First-principles data

With DFT-PBEsol, we obtain for In2AsP in Imm2 a mean density of states in a window of roughly ±0.4 eV centred on EF of 0.450 states/eV per atom and a configurational energy (P4/nmm ordering taken as zero) of 1.784 meV/atom.
Calculations on MnFe₅Ni₂ in P4/mmm, No. 123 with SOGGA yield a mean density of states in a window of roughly ±0.4 eV centred on EF of 1.301 states/eV per atom, an electron spin polarization in an energy window around EF of -30.11 % and a largest on-site spin moment of 2.647 μ_B.
Calculations on IrRhCoCu in P3m1 (spins up-up-down-down) with DFT-r2SCAN yield a mean density of states in a window of roughly ±0.4 eV centred on EF of 1.165 states/eV per atom and a largest on-site spin moment of 1.973 μ_B.
With r2SCAN+rVV10, we obtain for Sn₆Ge₅Si in P3m1, No. 156 (-2.4% biaxial strain in the (0001) plane) a mean density of states in a window of roughly ±0.4 eV centred on EF of 0.186 states/eV per atom.
Calculations on K2TaAlO6 in P4/mmm (P4/mmm order with 67% unlike pairs) with DFT-PBEsol yield a mean density of states in a window of roughly ±0.4 eV centred on EF of 0.654 states/eV per atom and a configurational energy (Fm-3m ordering taken as zero) of 18.05 meV/atom.
With r2SCAN+SOC, we obtain for Y₃ScPt₄Ag₄ in Cm, No. 8 (+3.6% uniaxial strain along [100], other dimensions held) a mean density of states in a window of roughly ±0.4 eV centred on EF of 0.449 states/eV per atom.
Calculations on filled skutterudite LaOs₄As₁₂ with optB88-vdW yield a mean density of states in a window of roughly ±0.4 eV centred on EF of 0.592 states/eV per atom.
Calculations on V₅Au₇ in C2/m, No. 12 with DFT-PBEsol yield a mean density of states in a window of roughly ±0.4 eV centred on EF of 1.014 states/eV per atom, an electron spin polarization in an energy window around EF of 15.01 % and a largest on-site spin moment of 1.521 μ_B.